Computed values

r2SCAN run on GaMnLa3S7 (space group P63), (10-10) surface, terminated by S over S and La finished: computed gap at face = 1.84 eV
r2SCAN run on La3ScO6 (space group Cmc21), neutral Sc vacancy, Sc-rich finished: unrelaxed formation energy = 13.31 eV, change of net moment = 1 μB
HSE06 run on MgCaSrSbP (space group Cmc21), (010) surface, terminated by Sr over P, from the bulk band edges finished: electron affinity = 1.19 eV
r2SCAN run on Ba7Fe(BO3)6 (space group P-1) finished: energy above hull = 15 meV/atom, cohesive energy = 6.20 eV/atom, density = 4.85 g/cm³